Computed values

r2SCAN meta-GGA predicts that a Ti(Bi) center in mullite-type Al4Bi2O9 (1 out of 4) has a net spin magnetisation per cell of 1 Bohr magnetons and a largest local magnetic moment (spin contribution) of 0.636 Bohr magnetons. r2SCAN meta-GGA gives Ge substituting for P in Mg3Pb3P2TeO14 (P321) (1 in 4) a net spin magnetisation per cell of 0.997 Bohr magnetons and a largest local magnetic moment (spin contribution) of 0.093 Bohr magnetons. LC-ωPBE gives an Ir(Ru) center in rhombohedral ruthenium thallium fluoride RuTlF6 (#148) (1 out of 4) a net spin magnetisation per cell of 11 Bohr magnetons and a largest local magnetic moment (spin contribution) of 1.951 Bohr magnetons. DFT (PBEsol) predicts that a W(Mo) center in trigonal cesium vanadium molybdenum oxide CsVMo2O8 (#147) (1 out of 6) has a net spin magnetisation per cell of 6 Bohr magnetons and a largest local magnetic moment (spin contribution) of 1.334 Bohr magnetons. r2SCAN meta-GGA gives Sc substituting for Zr in Ruddlesden-Popper Ba2ZrO4 (I4/mmm) (1 in 5) a net spin magnetisation per cell of 1 Bohr magnetons and a largest local magnetic moment (spin contribution) of 0.194 Bohr magnetons. SOGGA gives a N(O) center (next to 1 Co) in orthorhombic strontium titanium cobalt oxide Sr4TiCoO8 (#65) (1 out of 16) a net spin magnetisation per cell of 3.001 Bohr magnetons and a largest local magnetic moment (spin contribution) of 0.790 Bohr magnetons. r2SCAN meta-GGA predicts that V substituting for Si in K2NiF4-type Ca2SiO4 (I4/mmm) (1 in 9) has a net spin magnetisation per cell of 1 Bohr magnetons and a largest local magnetic moment (spin contribution) of 0.827 Bohr magnetons. DFT (PBEsol) predicts that Cr substituting for V in VPt9Pd2 (P4/mmm) (1 in 4) (remark: doubtful) has a net spin magnetisation per cell of 3.467 Bohr magnetons.